DFT results

Crystal & Symmetry & System & Functional & Average DOS within approximately ±0.4 eV of the Fermi level [states/eV per atom] \\
\hline
barium rhodium palladium antimonide (Ba$_2$Rh$_3$PdSb$_4$) & C222 & cadmium-for-antimony substitution (site 2 of 3), 1/12 substitution & AM05 & 0.668 \\